rutile-type RuO2(001) surface, t_film = 6.2 Å; GGA-PBEsol; surface energy per unit area: 1.97 J/m²
WMo intermetallic (Cmme, orthorhombic), (110) surface, t_film = 5.1 Å; GGA-PBEsol; surface energy per unit area: 3.46 J/m²
wurtzite AlAs(10-10) surface, t_film = 3.4 Å; PET-OMat-S (machine-learned potential); surface energy per unit area: 0.53 J/m²
rokühnite (H4FeO2Cl2), (110) surface, t_film = 5.8 Å; GGA-PBE; surface energy per unit area: 0.09 J/m²
LiH (lithium hydride) (Fm-3m, cubic), (110) surface, t_film = 5.6 Å; GGA-PBE; surface energy per unit area: 0.79 J/m²
TiWSi4 (titanium tungsten silicide) (F222, orthorhombic), (110) surface, t_film = 8.1 Å; MACE-MPA-0 (machine-learned potential); surface energy per unit area: 2.39 J/m²
body-centered tetragonal In(100) surface, t_film = 8.4 Å; GGA-PBEsol; surface energy per unit area: 0.46 J/m²; vs observed: In (I4/mmm): mean surface energy = 0.63 J/m² (generally measured just below the melting point)
Ca2As (I4/mmm), (100) surface, 9.2 Å film; GGA-PBE; surface energy per unit area: 0.53 J/m²